* Si dangling bond (backed by three N) with the Si replaced by B, near the interface of Si3N4 on the polar faces of GaN, 5.1 Å into the amorphous Si3N4 from interface 2, the N face, (000-1), of GaN against Si3N4: HISS (remark: one site in one model; shallow levels aren't counted) defect charge q stable over the whole GaN bandgap 0.00 e
* substitutional O on the N site near the interface of Al2O3 on GaN(0001), 6.1 Å into the GaN from interface 2, the N face, (000-1), of GaN against Al2O3, at a site bonded to 4 Ga: HISS (remark: one site in one model; shallow levels aren't counted) defect charge q stable over the whole GaN bandgap 1 e
* N vacancy with added Cl near the Al2SiO5/GaN(0001) interface, 1.5 Å into the GaN from interface 1, the Ga face, (0001), of GaN against Al2SiO5: HISS (remark: one site in one model; shallow levels aren't counted) defect charge q stable over the whole GaN bandgap 2 e